First-principles data

Within transition-state theory on rev-vdW-DF2//r2SCAN+rVV10, MoO2Cl2 adsorbed on a full inhibitor layer of (dimethylamino)dimethyl(octyl)silane (bound by SiMe2(nOct)(NMe2) + H* → SiC10H23* + C2H7N; 2.8 per nm²) on amorphous SiO$_{2}$ with 4.1×10¹⁴ OH/cm² (simulation cell cross-section 1.45 nm²) (remark: not checked against measurements; one patch of a glass that a learned potential made; the slab has a lower form; with estimated vibrations) is found to have a log10 of the rate coefficient for molecular desorption in s⁻¹ at 250 °C of 12.2.
Isopropoxodimethylaluminium adsorbed on a full inhibitor layer of butanethiol (bound by BuSH → C4H9S* + ½ H2; 6.1 per nm²), less one molecule per cell, on bare W(110) slab (simulation cell cross-section 1.48 nm²) was studied in transition-state theory on rev-vdW-DF2//r2SCAN+rVV10 (remark: not checked against measurements; the reference layer relaxed to a lower form; with estimated vibrations), where its log10 of the rate coefficient for molecular desorption in s⁻¹ at 150 °C equals 12.9.